## MgCdZnS3 (Cm, no. 8)
r²SCAN results
S-site bond length averaged over the 4 nearest neighbours: 2.445 Å

## CdHgZnS3 (Cm)
r²SCAN results
S-site bond length averaged over the 4 nearest neighbours: 2.483 Å